DFT results

Q: What does rev-vdW-DF2 give for an ordered monolayer of the thiol C6HF5S (R-SH → RS* + H*, R = pentafluorophenyl, H* on a surface anion) on bare wurtzite ZnO(10-10) (3.98 molecules per nm², 2 per cell) (remark: this kind of calculation missed its lab check; such changes were mostly too negative)?
A: The vacuum level shift ΔE_vac on coating, excluding band bending is 0.87 eV.

Task: estimate the optB88-vdW on rev-vdW-DF2 geometries result for an ordered monolayer of the alcohol C8H18O (R-OH → RO* + H*, R = octyl, H* on a surface anion) on rutile SnO2, clean (110) surface (3.11 molecules per nm², 2 per cell) (remark: this kind of calculation missed its lab check; sensitive to the slab's thickness; such changes were mostly too negative).
Answer: vacuum level shift ΔE_vac on coating, excluding band bending -1.20 eV

Task: estimate the rev-vdW-DF2 result for an ordered monolayer of the amine C18H39N (R-NH2 → RNH2*, R = octadecyl) on bare tetragonal SrTiO3(001), SrO-ended (4.95 molecules per nm², 3 per cell) (remark: this kind of calculation missed its lab check; such changes were mostly too negative).
Answer: vacuum level shift ΔE_vac on coating, excluding band bending -0.53 eV

Task: estimate the optB88-vdW on rev-vdW-DF2 geometries result for an ordered monolayer of the phosphonic acid C12H27O3P (R-PO(OH)2 → RPO3H* + H*, R = dodecyl, H* on a surface anion) on pristine (10-10) face of AlN (2.59 molecules per nm², 2 per cell) (remark: this kind of calculation missed its lab check; such changes were mostly too negative; protons moved, so the layer isn't quite the equation's product).
Answer: vacuum level shift ΔE_vac on coating, excluding band bending 1.14 eV

Q: What does optB88-vdW on rev-vdW-DF2 geometries give for an ordered monolayer of the phosphonic acid C12H24F3O3P (R-PO(OH)2 → RPO3H* + ½ H2, R = 12,12,12-trifluorododecyl) on clean Cu(100) (4.51 molecules per nm², 2 per cell) (remark: this kind of calculation missed its lab check; such changes were mostly too negative; noisy by about 0.05 eV)?
A: The overlayer-induced change in work function ΔW is 0.73 eV.

Q: What does r2SCAN+rVV10 on rev-vdW-DF2 geometries give for an ordered monolayer of the carboxylic acid C12H24O3 (R-COOH → RCOO* + ½ H2, R = 11-hydroxyundecyl) on clean Pt(111) (5 molecules per nm², 1 per cell) (remark: this kind of calculation missed its lab check; such changes were mostly too negative)?
A: The overlayer-induced change in work function ΔW is -2.94 eV.

Task: estimate the BEEF-vdW on rev-vdW-DF2 geometries result for an ordered monolayer of the sulfonic acid C18H38O3S (R-SO3H → RSO3* + H*, R = octadecyl, H* on a surface anion) on bare MgO(100) (4.55 molecules per nm², 2 per cell) (remark: this kind of calculation missed its lab check; such changes were mostly too negative).
Answer: vacuum level shift ΔE_vac on coating, excluding band bending 1.42 eV

Q: What does BEEF-vdW on rev-vdW-DF2 geometries give for an ordered monolayer of the thiol C2H6S (R-SH → RS* + ½ H2, R = ethyl) on pristine (110) face of RuAl (3.19 molecules per nm², 2 per cell) (remark: this kind of calculation missed its lab check; r2SCAN+rVV10's magnetism here may be an artefact; such changes were mostly too negative)?
A: The overlayer-induced change in work function ΔW is -0.95 eV.

Task: estimate the rev-vdW-DF2 result for an ordered monolayer of the alkyne C12H5F17 (R-C≡CH → RCC* + ½ H2, R = 1H,1H,2H,2H-perfluorodecyl) on clean Ag(111) (2.78 molecules per nm², 1 per cell) (remark: this kind of calculation missed its lab check; such changes were mostly too negative).
Answer: overlayer-induced change in work function ΔW 0.27 eV

Q: What does BEEF-vdW on rev-vdW-DF2 geometries give for an ordered monolayer of the phosphonic acid C11H25O4P (R-PO(OH)2 → RPO3H* + ½ H2, R = 11-hydroxyundecyl) on clean Au(111) (3.43 molecules per nm², 1 per cell) (remark: this kind of calculation missed its lab check; such changes were mostly too negative; without the herringbone reconstruction)?
A: The overlayer-induced change in work function ΔW is 0.32 eV.

Q: What does rev-vdW-DF2 give for an ordered monolayer of the carboxylic acid C12H24O3 (R-COOH → RCOO* + H*, R = 11-hydroxyundecyl, H* on a surface anion) on bare monoclinic ZrO2(-111) substrate (2.25 molecules per nm², 1 per cell) (remark: this kind of calculation missed its lab check; such changes were mostly too negative)?
A: The vacuum level shift ΔE_vac on coating, excluding band bending is -1.99 eV.

Q: What does BEEF-vdW on rev-vdW-DF2 geometries give for an ordered monolayer of the thiol C7H8S (R-SH → RS* + H*, R = benzyl, H* on a surface anion) on bare monoclinic HfO2(001) substrate (3.79 molecules per nm², 2 per cell) (remark: this kind of calculation missed its lab check; such changes were mostly too negative; the surface may rebuild to a lower form)?
A: The vacuum level shift ΔE_vac on coating, excluding band bending is -1.16 eV.